| Crystal | Symmetry | System | Method | Remark | Formation enthalpy [eV per atom] |
|---|---|---|---|---|---|
| GePbCSn | R3m | - | GGA-PBEsol | doubtful: it includes the strain energy of another functional's geometry | 0.8 |
| CuIr | R$\bar{3}$m | relaxed from the CuPt structure type | PET-OMat-S (machine-learned potential) | - | 0.1 |
| ordered Hf$_{0.5}$Zr$_{0.5}$N | P3m1 | - | vdW-DF-cx | doubtful: it includes the strain energy of another functional's geometry | -2.2 |
| CoLaO$_2$S | Pmm2 | - | rev-vdW-DF2 | - | -2.0 |